DFT results

Formula, Symmetry, Method, Remark, E_f [eV per atom]
CaCuZnAl, R3m, MS2, -, -0.22
HfTi3N4Br4, Pm, rVV10, -, -1.58
InNiCu2Sn8, I4/mmm, r²SCAN, -, 0.10
NbCo2Ni, P4/mmm, r2SCAN-L, -, -0.18
MgIn2O4, P21/m, GGA-PBEsol, -, -1.81
W3N2, R-3m, HSE, -, 0.16
VFeBi, P63/mmc, r²SCAN, doubtful, 0.58
ordered Ti3W0.5Mo0.5C2, R3m, SevenNet-l3i5 (machine-learned potential), -, -0.61